r²SCAN predicts that Sr2NiSn6 (P-3m1) has a shear modulus of 21.5 GPa, a Young's modulus of 55.0 GPa, a Poisson ratio of 0.28, a density of 6.60 g/cm³, a hydrostatic bulk modulus of 41.3 GPa and a universal anisotropy index of 0.16.